* trigonal Hf<sub>3</sub>Ta<sub>2</sub>VN<sub>6</sub> [P3m1, no. 156]: r2SCAN meta-GGA (remark: doubtful) density of electronic states g(E) within roughly 0.4 eV on either side of the Fermi level 0.345 states/eV per atom
* tetragonal FeBr<sub>4</sub> [I-42m, no. 121]: r2SCAN+rVV10 cell volume per atom 29.6 A^3/atom